DFT results

Q: What does r2SCAN+rVV10 give for the reaction GaCl3(g) → GaCl2* + Cl* (dissociative adsorption) at the two atoms of one dimer (bare As and bare As) on clean GaAs(001)-(2×4)β2 (dimer in the top layer, surface cell of 2.55 nm²) (remark: not checked against measurements)?
A: The energy of adsorption before reaction, with negative values for bound states is -1.65 eV and the reaction energy from separated reactants to product is -0.82 eV.

Task: estimate the transition-state theory on rev-vdW-DF2//r2SCAN+rVV10 result for the reaction [C4H9S]* + TaCl5 → Cl* + [C4H9S]TaCl4* at a full inhibitor layer of butanethiol (bound by BuSH → C4H9S* + ½ H2; 5.9 per nm²), less one molecule per cell, on bare Mo(110) (1.54 nm² cell, gas at 10 Pa) (remark: not checked against measurements; from a constrained structure, not a true saddle; the top may be a constrained point on the way into the layer; with estimated vibrations).
Answer: log10 of the reactive sticking probability at 400 °C -11.1

Q: What does HSE06 hybrid DFT give for wurtzite Al0.75Sc0.25N in which Be replaces 12.5% of the cations and 4.17% of the N sites are left vacant for charge compensation (no applied stress, one SQS realization with cell contents Al30Sc12Be6N46)?
A: The open-circuit LA velocity along c, vL^D is 6.15 km/s.

Q: What does a collision-limit estimate on ωB97M-V//PBE0-D3(BJ) give for the gas-phase reaction AlF3(NCMe) → AlF3 + MeCN (NCMe: acetonitrile) (remark: not checked against measurements)?
A: The log₁₀ of the upper-bound high-pressure-limit rate coefficient in s⁻¹ at 200 °C is 2.9, the log₁₀ of the upper-bound high-pressure-limit rate coefficient in s⁻¹ at 300 °C is 5.4 and the log₁₀ of the upper-bound high-pressure-limit rate coefficient in s⁻¹ at 400 °C is 7.2.

Q: What does transition-state theory on r2SCAN-D4//PBE0-D3(BJ) give for the gas-phase reaction BiF3 + H2O → BiF2(OH) + HF (remark: not checked against measurements; the saddle lies below the separated products; the barrier from the reactants' complex may be much higher)?
A: The log10 of the effective first-order rate constant in s⁻¹ for 100 Pa of coreactant at 200 °C is 3.0, the log10 of the effective first-order rate constant in s⁻¹ for 100 Pa of coreactant at 300 °C is 2.9 and the log10 of the effective first-order rate constant in s⁻¹ for 100 Pa of coreactant at 400 °C is 2.9.

Task: estimate the r2SCAN+rVV10 result for a Si atom (in C2H7OSi; bonded to O and 2 C, and to O of the surface) of the adsorbed product of the step O-SiMe2(NMe2)* + H2O → O-SiMe2(OH)* + HNMe2 (earlier: SiMe2(NMe2)2 binds at O-H and loses NMe2 as HNMe2) on am-SiO2 with a surface OH concentration of 4.1 per nm² (adsorbate coverage of 0.69 per nm²) (remark: one small patch, and a learned potential made the glass; the surface is metastable, as it has a lower form; the product may have lower forms).
Answer: Si-O bond distance 1.67 Å, shortest Si–C bond 1.84 Å, Si-C bond length (max) 1.85 Å, Si–O bond length to the surface 1.64 Å and vertical position with respect to the top non-H surface atom prior to adsorption 0.3 Å

Task: estimate the r2SCAN meta-GGA result for the Ti_Si–N_i complex in 4H-silicon carbide (4H polytype, charge -1, Cs symmetry, local vibrational mode: the highest of 4, an asymmetric C-N-Si stretch).
Answer: fractional contribution of the defect's nitrogen atom to the kinetic energy of the mode 0.63, kinetic energy fraction of the mode localized on a C neighbor at 1.38 Å from the defect N 0.32, kinetic energy fraction of the mode localized on a Si neighbor at 1.62 Å from the defect N 0.04 and vibration angle of the defect's N atom with respect to the c-axis 8 degrees

Task: estimate the transition-state theory on optB88-vdW//r2SCAN+rVV10 (no better than guessing on published processes) result for the initial uptake of MoCl5 after the inhibitor (dimethylamino)trimethylsilane (100 Pa; a full layer wherever it stays) on bare Mo(110) versus methylated amorphous SiO2 (a model of SiOCH), with 2.8 Si-CH3 and 1.4 OH per nm² (precursor at 10 Pa) (remark: r2SCAN+rVV10 missed its lab check on sticking probabilities; first steps on ideal surfaces, not a film's selectivity; one patch of a glass that a learned potential made; the slab may have a lower form; this approach missed its lab check on selectivity; uptake on Mo(110) may be too high).
Answer: log10 of the uptake rate ratio of Mo(110) to SiOCH at 250 °C 16.3, log10 of the uptake rate ratio of Mo(110) to SiOCH at 400 °C 13.8 and log10 of the uptake rate ratio of Mo(110) to SiOCH at 550 °C 12.1

Task: estimate the PBE0-D3(BJ)//ωB97X-D3(BJ) result for the reactant-complex minimum on the gas-phase potential energy surface for the oxidative addition Mo(CO)5 + HI → MoHI(CO)5 (multiplicity = 1) (remark: not checked against measurements).
Answer: ΔH(298 K) relative to separated reactants -74.6 kJ/mol

Q: What does HSE06-D3(BJ)//r2SCAN+rVV10 give for the reaction [C4H12NSi]* + Mo(cht)(CO)3 → [C4H12NSi]Mo(cht)(CO)2* + CO (Mo(cht)(CO)3 = tricarbonyl(cycloheptatriene)molybdenum) at a full inhibitor layer of bis(dimethylamino)dimethylsilane (bound by SiMe2(NMe2)2 + H* → SiC4H12N* + C2H7N; 1.8 per nm²), less one molecule per cell, on amorphous Al2O3 with 7.2 OH per nm² (1.11 nm² cell) (remark: not checked against measurements; from a constrained structure, not a true saddle; one patch of a glass that a learned potential made; the constraint may raise the top; the slab has a lower form)?
A: The transition-state level, with the zero of energy at the separated reactants is 0.74 eV and the energy barrier with respect to the adsorbed state is 1.87 eV.

Task: estimate the transition-state theory on HSE06-D3(BJ)//r2SCAN+rVV10 with a ωB97M-V cluster correction result for the etch step (*Ge)(*GeH)(*Si)Si(OH) + H2O(g) + H2O(g) → (*GeH)(*Si)Si(OH)2 + *GeH + H2O(g) (H2O breaking the Si-Ge back bond, with a second H2O as the proton's relay) on dimer-reconstructed (100) face of Si0.5Ge0.5 with OH bound to each dimer's silicon atom and H to its germanium partner, alternating sides along the row (Si site with initial bond lengths Si–O 1.66 Å, Si–Si 2.36 Å, Si–Ge 2.39 and 2.47 Å, cleavage of the 2.39 Å bond, 1.22 nm² surface cell) (remark: r2SCAN+rVV10 missed its lab check on barriers; a higher saddle may lie on the way; a lower path may exist; one random arrangement of the alloy).
Answer: log base 10 of the per-second reaction rate constant of the adsorbed species at 25 °C -18.7, log base 10 of the per-second reaction rate constant of the adsorbed species at 250 °C -6.0 and log base 10 of the per-second reaction rate constant of the adsorbed species at 600 °C 0.7

Q: What does PBEsol on r2SCAN+rVV10 geometries give for perovskite SrTiO3 with 3 Ba for Sr in 4 formula units (lowest arrangement found, (110) film clamped to the lattice of SrRuO3, space group Pmm2, pseudocubic axes a ≤ b) (remark: this method missed its lab check; for one orientation of the dopants)?
A: The electronic dielectric constant along a is 6.03, the high-frequency dielectric constant along b is 6.03 and the c-axis electronic dielectric constant is 6.40.